Computed values

r2SCAN ΔSCF predicts that the nearest metal to an H on metal at an O vacancy holding two H (charge +2) in amorphous In-Ga-Zn-O (In:Ga:Zn = 4:2:3) (remark: not checked against measurements; a learned potential made the glass) has a 1σ scatter in ΔE$_B$(In 3d) over 4 sites where the atom is In of 0.24 eV.

HSE06 ΔSCF on r2SCAN geometries gives the nearest metal to an H on metal at interstitial H (charge -1) in amorphous In-Ga-Zn-O (In:Ga:Zn = 5:1:3) (remark: not checked against measurements; a learned potential made the glass; some sites include a lasting rearrangement of the glass; most sites probably have a lower form) a 1σ scatter in ΔE$_B$(In 3d) over 9 sites where the atom is In of 0.19 eV and a 1σ scatter in ΔE$_B$(Zn 2p) over 7 sites where the atom is Zn of 0.16 eV.

r2SCAN ΔSCF predicts that the nearest metal to an H on metal at interstitial H (charge -1) in amorphous In-Ga-Zn-O (In:Ga:Zn = 3:2:1) (remark: not checked against measurements; a learned potential made the glass; some sites aren't minima in HSE06; most sites probably have a lower form) has a 1σ scatter in ΔE$_B$(In 3d) over 4 sites where the atom is In of 0.23 eV.

LAK ΔSCF on r2SCAN geometries predicts that the nearest metal to an H on metal at interstitial H (charge -1) in amorphous In-Ga-Zn oxide (In:Ga:Zn = 5:1:6) (remark: not checked against measurements; a learned potential made the glass; some sites include a lasting rearrangement of the glass; most sites probably have a lower form) has a 1σ scatter in ΔE$_B$(In 3d) over 6 sites where the atom is In of 0.26 eV and a 1σ scatter in ΔE$_B$(Zn 2p) over 9 sites where the atom is Zn of 0.13 eV.

r2SCAN ΔSCF predicts that the nearest metal to an H on metal at an O vacancy holding one H (charge -1; with two electrons trapped on metals) in amorphous InGaZnO$_4$ generated with a cooling rate of 3 K/ps (remark: not checked against measurements; a learned potential made the glass; most sites may ionize in a larger cell; most sites are probably less stable than at charge +1) has a 1σ scatter in ΔE$_B$(In 3d) over 5 sites where the atom is In of 0.30 eV.

r2SCAN ΔSCF gives a metal with a share of the trapped electrons at interstitial H (charge -1; with two electrons trapped on metals) in amorphous In-Ga-Zn oxide (In:Ga:Zn = 4:1:1) (remark: not checked against measurements; a learned potential made the glass; some sites may ionize in a larger cell; some sites aren't minima in HSE06; most sites include a lasting rearrangement of the glass; most sites are probably less stable than at charge +1) a 1σ scatter in ΔE$_B$(In 3d) over 23 sites where the atom is In of 0.21 eV.

HSE06 ΔSCF on r2SCAN geometries gives the nearest metal to an H on metal at interstitial H (charge -1) in amorphous In-Ga-Zn-O (In:Ga:Zn = 2:1:2) (remark: not checked against measurements; a learned potential made the glass; some sites aren't minima in HSE06; some sites include a lasting rearrangement of the glass; most sites probably have a lower form) a 1σ scatter in ΔE$_B$(In 3d) over 4 sites where the atom is In of 0.27 eV.

LAK ΔSCF on r2SCAN geometries gives a metal with a share of the trapped electrons at interstitial H (charge -1; with two electrons trapped on metals) in amorphous In-Ga-Zn-O (In:Ga:Zn = 2:1:1) (remark: not checked against measurements; a learned potential made the glass; most sites may ionize in a larger cell; some sites aren't minima in HSE06; most sites include a lasting rearrangement of the glass; most sites are probably less stable than at charge +1) a 1σ scatter in ΔE$_B$(In 3d) over 36 sites where the atom is In of 0.31 eV.

HSE06 ΔSCF on r2SCAN geometries gives the nearest metal to an H on metal at an O vacancy holding two H (charge +2) in amorphous In2O3 (remark: not checked against measurements; a learned potential made the glass) a 1σ scatter in ΔE$_B$(In 3d) over 4 sites where the atom is In of 0.19 eV.

HSE06 ΔSCF on r2SCAN geometries gives the nearest metal to an H on metal at interstitial H (charge -1) in amorphous In-Ga oxide (In:Ga = 3:1) (remark: not checked against measurements; a learned potential made the glass; some sites aren't minima in HSE06; some sites include a lasting rearrangement of the glass; most sites probably have a lower form) a 1σ scatter in ΔE$_B$(In 3d) over 13 sites where the atom is In of 0.24 eV.

HSE06 ΔSCF on r2SCAN geometries predicts that the nearest metal to an H on metal at an O vacancy holding one H (charge +1) in amorphous In-Zn-O with In:Zn = 5:1 (remark: not checked against measurements; a learned potential made the glass) has a 1σ scatter in ΔE$_B$(In 3d) over 4 sites where the atom is In of 0.34 eV.

HSE06 ΔSCF on r2SCAN geometries gives a metal with a share of the trapped electrons at interstitial H (charge -1; with two electrons trapped on metals) in amorphous In-Zn oxide (In:Zn = 1:2) (remark: not checked against measurements; a learned potential made the glass; most sites may ionize in a larger cell; some sites include a lasting rearrangement of the glass; most sites are probably less stable than at charge +1) a 1σ scatter in ΔE$_B$(In 3d) over 9 sites where the atom is In of 0.30 eV.

r2SCAN ΔSCF gives a metal with a share of the trapped electrons at an O vacancy holding one H (charge -1; with two electrons trapped on metals) in amorphous In-Ga-Zn-O (In:Ga:Zn = 2:3:1) (remark: not checked against measurements; a learned potential made the glass; most sites may ionize in a larger cell; some sites include a lasting rearrangement of the glass; most sites are probably less stable than at charge +1) a 1σ scatter in ΔE$_B$(In 3d) over 5 sites where the atom is In of 0.36 eV.

r2SCAN ΔSCF predicts that a metal with a share of the trapped electrons at interstitial H (charge -1; with two electrons trapped on metals) in amorphous In-Ga-Zn-O (In:Ga:Zn = 2:1:3) (remark: not checked against measurements; a learned potential made the glass; some sites may ionize in a larger cell; most sites include a lasting rearrangement of the glass; most sites are probably less stable than at charge +1) has a 1σ scatter in ΔE$_B$(In 3d) over 6 sites where the atom is In of 0.34 eV.